monoclinic dysprosium ruthenium gallium silicide (Dy2Ru2GaSi3) [P21/m] | r2SCAN | modulus of rigidity 62 GPa | Young's modulus E 160 GPa
orthorhombic lithium iron aluminum oxide (Li3FeAl2O6) [Pna21] | r²SCAN+U | modulus of rigidity 53 GPa | Young's modulus E 134 GPa